Computed values

compound & space group & method & remark & B$_{0}$ [GPa] \\
\hline
tetragonal B$_{7}$N$_{6}$As & I$\bar{4}$m2 & SevenNet-l3i5 (machine-learned potential) & doubtful: it relaxed to a cell whose proportions differ from the given one's by over 8% & 296 \\
rhombohedral Cu$_{2}$NiAg & R3m & EAM (force field) & - & 117 \\